Computed values

Hg4Se3Te (R3m) ((11-20) plane strained biaxially by +2.4%) was studied in r2SCAN, where its energy relative to the unstrained cell equals 7.531 meV/atom and its mean in-plane stress, positive in tension equals 1.647 GPa.